Computed values

With PET-OMat-S (machine-learned potential), we obtain for orthorhombic AlAu2CaMg [No. 22] a volume of 21.7 Å³/atom.

Calculations on Ca4Mg [I4/m] with LDA yield a volume of 36.3 Å³/atom.

Calculations on trigonal CaO3Zn2 [No. 157] with SOGGA yield a volume of 13.4 Å³/atom.

Calculations on cubic Nb2TaZr [No. 225] with LDA yield a volume of 18.0 Å³/atom.

Calculations on monoclinic AlNbO4 [No. 13] (+1% (100) biaxial strain) with PET-MAD-S 1.6+D3(BJ) (machine-learned potential) yield a volume of 10.1 Å³/atom.

Calculations on tetragonal AuCu2PSe4 [No. 121] with r²SCAN yield a volume of 21.6 Å³/atom.

With AM05, we obtain for rhombohedral ordered Sn0.25Si0.25Ge0.5 [No. 160] a volume of 25.3 Å³/atom.

With LDA, we obtain for tetragonal NiPd2Sc3 [No. 123] a volume of 16.2 Å³/atom.